Simulation summary

compound & space group & case & theory & remark & migration energy E_m within the (001) plane excluding ZPE [eV] & migration energy E_m within the (001) plane including r2SCAN ZPE [eV] \\
\hline
V2AlC & P63/mmc & N diffusing interstitially & PBEsol on rescaled r2SCAN geometries & not checked against measurements & 1.97 & 1.94 \\